Simulation summary

low-density amorphous InGaZnO₄ (5.24 g/cm³), Zn atom (bonded to 4 O; 3.09 Å from the defect) at an O vacancy holding one H (charge +1; as H on metal; the missing O was bonded to 2 Ga and 1 Zn; nearest metals Ga at 1.8 Å, Zn at 2.0 Å, Ga at 2.7 Å, Zn at 3.1 Å and Zn at 3.6 Å); LAK on r2SCAN geometries (remark: such values missed their lab check; a learned potential made the glass); ⁶⁷Zn NQCC (C_Q): 39.9 MHz